Simulation summary

1. Au₃Cu in Pm-3m, +1% biaxial strain in the (110) plane: r2SCAN meta-GGA energy relative to the unstrained cell 1.152 meV/atom, mean in-plane stress, positive in tension 1.478 GPa
2. MnIr₄CuCd₂ in P4/mmm: GAM density of states within about 0.4 eV of the Fermi level 1.178 states/eV per atom, spin polarisation near the Fermi level -16.08 %, largest spin moment on one atom 3.893 μB
3. BaVNiP2 in I-4m2, +1% biaxial strain in the (001) plane: DFT (PBEsol) magnetic moment 0.19 μB per atom
4. Be₂Zn₃S₃Te₂ in R3m, +3.6% shear strain between [0001] and [1-100]: HSE06 hybrid DFT calculated band gap 1.49 eV
5. NiAs-type BaO in P63/mmc: DFT-LDA elastic constant C33 180.9 GPa, elastic constant C44 31.00 GPa, Poisson's ratio (Hill average) 0.322, longitudinal speed of sound in a polycrystal 4.441 km/s, transverse speed of sound in a polycrystal 2.276 km/s, elastic Debye temperature 281.6 K; vs experimental value: BaO (rock salt, Fm-3m): Poisson's ratio 0.297 (298 K, adiabatic, Hill average of single-crystal constants, ultrasonic pulse), longitudinal speed of sound 4.528 km/s (296 K, adiabatic, Hill average of single-crystal constants, ultrasonic pulse), transverse speed of sound 2.43 km/s (298 K, adiabatic, Hill average of single-crystal constants, ultrasonic pulse), Debye temperature 290.9 K (298 K, from elastic constants, Hill average of single-crystal elastic constants, ultrasonic pulse)
6. In3AlP3Bi in Pm: PBEsol+D3(BJ) calculated band gap 0.00 eV
7. WNi4 in I4/m, +3% biaxial strain in the (110) plane: TPSS density of states within about 0.2 eV of the Fermi level 0.972 states/eV per atom
8. Pt2CoAl3 in P4/mmm: r2SCAN meta-GGA density of states within about 0.2 eV of the Fermi level 0.478 states/eV per atom
9. Ti₂FeIr₂PdZn₂ in P-4m2: DFT (PBEsol) volume 13.5 Å³ per atom
10. Ca₂LaBiO₆ in C2/m: r2SCAN meta-GGA mean distance from the Ca site to its 5 nearest neighbours 2.413 Å
11. Pb6STe5 in C2/m: GFN1-xTB (tight binding) volume 28.7 Å³ per atom
12. Ni2Cu2Al3 in I4mm, -2.4% biaxial strain in the (001) plane: HSE06 hybrid DFT calculated band gap 0.00 eV
13. FeGaO₄ in I4₁md: CHGNet 0.3.0 (machine-learned potential) shear modulus (Hill average) 43.12 GPa, Young's modulus (Hill average) 114.2 GPa, Poisson's ratio (Hill average) 0.325, longitudinal speed of sound in a polycrystal 5.744 km/s, transverse speed of sound in a polycrystal 2.927 km/s, elastic Debye temperature 447.0 K
14. Nb₃Si₅C₈ in P3m1, -1.2% uniaxial strain along [1-100]: r2SCAN meta-GGA volume 11.8 Å³ per atom
15. BaLa₂Se₃ in P-3m1: DFT (PBEsol) volume 29.4 Å³ per atom
16. NbMoTi6 in P4/mmm: DFT (PBEsol) formation energy 0.07 eV per atom